Simulation summary

When Ta on the Si sublattice at the Σ5 (310)[001] symmetric tilt GB of CoSi2 with the fluorite structure (A = 0.89 nm² per solute) is calculated with PBEsol (remark: not checked against measurements; the solute relaxes over 1 Å off that site), the energy of the solute at its most stable segregation site minus that on a substitutional site in bulk CoSi2 is -1.14 eV.